Q: What does PBEsol give for In4Co4BiSb3 (space group P-43m) (uniaxial [110] strain of +2%)?
A: The theoretical bandgap energy is 0.00 eV.

Q: What does WC give for W5MoAl2 (space group P-4m2)?
A: The mean density of states in a window of roughly ±0.2 eV centred on E_F is 0.428 states/eV per atom.